With MS2, we obtain for NaIn (space group Fd-3m) (remark: doubtful: it includes the strain energy of another functional's geometry) a total energy with respect to the C2/m structure of -89.51 meV atom⁻¹.
Calculations on NbAs2 (space group C2/m, monoclinic) (C2 starting geometry) with AM05 yield a total energy with respect to the C2/m structure of 0.01 meV atom⁻¹.
With DFT-LDA, we obtain for HfZrO4 (space group P21/c) (remark: doubtful: it includes the strain energy of another functional's geometry) a total energy with respect to the C2/m structure of 11.82 meV atom⁻¹.
Calculations on ordered Zr0.5Ti0.5N (space group P4/mmm, tetragonal) with DFT (r2SCAN) (remark: doubtful: it includes the strain energy of another functional's geometry) yield a total energy with respect to the C2/m structure of 24.25 meV atom⁻¹.
With DFT (PBE), we obtain for CaIrO3-type Ga2O3 (space group Cmcm) (remark: doubtful: it includes the strain energy of another functional's geometry) a total energy with respect to the C2/m structure of 217.1 meV atom⁻¹.
Calculations on ilmenite-type ZnTiO3 with DFT-LDA (remark: doubtful: it includes the strain energy of another functional's geometry) yield a total energy with respect to the C2/m structure of -123.8 meV atom⁻¹.
Calculations on Al2O3 (space group R3m) with DFT (PBEsol) yield a total energy with respect to the C2/m structure of 70.01 meV atom⁻¹.
With EAM (force field), we obtain for TiCu (space group P4/mmm, tetragonal) a total energy with respect to the C2/m structure of -148.3 meV atom⁻¹.
Calculations on ordered Mg0.5Zn0.5O (space group R-3m, rhombohedral) with DFT (PBE) yield a total energy with respect to the C2/m structure of 2.67 meV atom⁻¹.
Calculations on WP2 (space group Pa-3, cubic) with MACE-MPA-0 (machine-learned potential) yield a total energy with respect to the C2/m structure of 581.8 meV atom⁻¹.
With AM05, we obtain for SrTaNO2 (space group Ama2) (remark: doubtful: it includes the strain energy of another functional's geometry) a total energy with respect to the C2/m structure of -17.94 meV atom⁻¹.
Calculations on gray selenium (Se) with r2SCAN+rVV10 (remark: doubtful: it relaxed to a cell whose proportions differ from the given one's by over 8%) yield a total energy with respect to the C2/m structure of -187.6 meV atom⁻¹.
Calculations on Ba2BiTaO6 (space group R-3) with SevenNet-l3i5 (machine-learned potential) yield a total energy with respect to the C2/m structure of 0.15 meV atom⁻¹.
Calculations on D022 TiAl3 (space group I4/mmm) with EAM (force field) (remark: doubtful: it relaxed to a cell whose proportions differ from the given one's by over 8%) yield a total energy with respect to the C2/m structure of -89.71 meV atom⁻¹.
With SCAN, we obtain for LiCuO2 (space group R-3m, rhombohedral) (remark: not the ground state; doubtful: it includes the strain energy of another functional's geometry) a total energy with respect to the C2/m structure of -26.35 meV atom⁻¹.
With MACE-MPA-0 (machine-learned potential), we obtain for cubic BaBiO3 (space group Fm-3m) (remark: doubtful: this method may have relaxed the cell to another structure than the given one) a total energy with respect to the C2/m structure of 20.86 meV atom⁻¹.